DFT results

monoclinic W₃HfSi₅ (space group Cm, no. 8) by MACE-MPA-0 (machine-learned potential) -> mean atomic volume 15 A^3/atom